Calculated properties

- HfO2 on (001)-oriented Si, Hf atom (bonded to 6 O at 2.00 to 2.21 Å; 3.8 Å from the defect's centre; 5.6 Å into the amorphous HfO2 from the interface) at an O vacancy (charge 0; 6.6 Å into the amorphous HfO2 from the interface) in a stack: HSE06 ΔSCF (remark: atoms' shifts narrowly missed their lab check; one small model of the interface; the frozen core made Hf's shifts 21% too large in test molecules) Hf 4f core-level shift relative to the same atom in the defect-free structure -0.02 eV
- monoclinic hafnium(IV) oxide, tantalum interstitial (Ta(i)), charge +3, atom: Hf with 7 O at 2.03 to 2.33 Å and 1 Ta at 2.52 Å, 2.5 Å from the defect: HSE06 ΔSCF on r²SCAN geometries (remark: such values missed their lab check, which had only other elements; the ground state's spin is unsure; the frozen core may make Hf's shifts 10 to 20% too large; less sure, as charge may have moved towards the hole) binding-energy shift of the Hf 4f photoemission peak from its position in the defect-free material -0.85 eV
- o-Hf0.5Zr0.5O2(100) on a-SiO2, Hf atom (bonded to 5 O at 1.97 to 2.09 Å; 3.8 Å from the defect's centre; 1.5 Å into the orthorhombic Hf0.5Zr0.5O2 from the interface) at an O vacancy with added N (charge +5; 1.0 Å into the amorphous SiO2 from the interface) in a stack: r²SCAN ΔSCF on HSE06 geometries (remark: atoms' shifts narrowly missed their lab check; one small model of the interface; the alloy is an ordered stand-in; includes a wider rearrangement of the stack; atoms move off their sites; the passivant doesn't stay bonded at the defect; the frozen core made Hf's shifts 21% too large in test molecules) Hf 4f core-level shift relative to the same atom in the defect-free structure 1.09 eV
- monoclinic HfO2(001) on amorphous SiO2, Hf atom (bonded to 6 O at 2.05 to 2.32 Å and 1 Si at 2.82 Å; 1.9 Å from the defect's centre; 1.0 Å into the monoclinic HfO2 from the interface) at an O vacancy (charge 0; 0.6 Å into the amorphous SiO2 from the interface) in a stack: HSE06 ΔSCF (remark: atoms' shifts narrowly missed their lab check; one small model of the interface; the frozen core made Hf's shifts 21% too large in test molecules) Hf 4f core-level shift relative to the same atom in the defect-free structure -0.09 eV
- amorphous HfO2 on amorphous InGa3Zn2O8, Hf atom (bonded to 8 O at 1.99 to 2.40 Å; 3.2 Å from the defect's centre; 2.9 Å into the amorphous HfO2 from the interface) at an O vacancy with added N (charge +4; spin moment 1 μB; 0.3 Å into the amorphous HfO2 from the interface) in a stack: HSE06 ΔSCF (remark: atoms' shifts narrowly missed their lab check; one small model of the interface; the mean of any spin-split line; includes a wider rearrangement of the stack; atoms move off their sites; the frozen core made Hf's shifts 21% too large in test molecules) Hf 4f binding energy shift relative to the average inside the defect-free amorphous HfO2 0.49 eV
- amorphous HfO2 on monolayer WSe2, Hf atom (bonded to 5 O at 2.00 to 2.08 Å and 1 H at 2.20 Å; bonded to the added H; 3.4 Å into the amorphous HfO2 from the interface) at an O vacancy with added H (charge +1; 1.9 Å into the amorphous HfO2 from the interface) in a stack: r²SCAN ΔSCF on HSE06+D3(BJ) geometries (remark: atoms' shifts narrowly missed their lab check; one small model of the interface; the frozen core made Hf's shifts 21% too large in test molecules) Hf 4f binding energy shift relative to the average inside the defect-free amorphous HfO2 0.12 eV
- ordered Hf0.5Zr0.5O2 (Pc, monoclinic), nitrogen-lanthanum pair (N(O)–La(Zr)), polar orthorhombic phase, Hf and Zr in alternate (001) planes, charge +2, on the O site with 2 Hf at 2.04 to 2.13 Å and 1 Zr at 2.17 Å, atom: Hf with 6 O at 2.08 to 2.22 Å and 1 N at 2.28 Å, 2.2 Å from the defect: r²SCAN ΔSCF (remark: such values missed their lab check, which had only other elements; the frozen core may make Hf's shifts 10 to 20% too large) binding-energy shift of the Hf 4f photoemission peak from its position in the defect-free material 0.21 eV, initial-state component of the hafnium 4f XPS chemical shift, referenced to the defect-free host 0.25 eV, final-state contribution to the Hf 4f core-level shift relative to the perfect crystal -0.04 eV
- amorphous HfO2 on amorphous In2O3, Hf atom (bonded to 6 O at 2.02 to 2.26 Å; 3.1 Å from the defect's centre; 3.6 Å into the amorphous HfO2 from the interface) at an O vacancy with added S (charge +6; 2.2 Å into the amorphous HfO2 from the interface) in a stack: PBEsol ΔSCF on HSE06 geometries (remark: atoms' shifts narrowly missed their lab check; one small model of the interface; includes a wider rearrangement of the stack; the frozen core made Hf's shifts 21% too large in test molecules) Hf 4f core-level shift relative to the same atom in the defect-free structure 0.99 eV, Hf 4f binding-energy shift excluding final-state screening, vs. the same atom with no defect 1.06 eV, Hf 4f ΔBE, final-state part (with defect minus without, same atom) -0.07 eV